First-principles data

Formula	Symmetry	Functional	Result
tetragonal Ag₂GeMgTe₄	#82	DFT (r2SCAN)	mass density 5.35 g/cm³; energy relative to competing phases 4 meV atom⁻¹; cohesion energy 2.88 eV atom⁻¹
YNi6Zn6	Immm	DFT (r2SCAN)	B0 142 GPa
monoclinic Bi₃Pt₂Sb	#4	optB86b-vdW	mass density 12.50 g/cm³; energy relative to competing phases 11 meV atom⁻¹; D(EF) 0.30 per eV per atom
LaAgO2	R-3m	derived from the RPA on formation and cohesion (on r2SCAN's orbitals)	E_form(RPA) normalised by the number of O atoms -4.59 eV